Simulation summary

hexagonal boron nitride, (0001) biaxial strain, ε = +1.2% | GFN1-xTB (tight binding) | strain energy 8.632 meV atom⁻¹ | direction-averaged in-plane stress σ_ip (positive for tension) 12.04 GPa
Ta2Ru (No. 123) | r2SCAN+SOC (remark: doubtful: it includes the strain energy of another functional's geometry) | ΔE relative to I4/mmm 21.58 meV atom⁻¹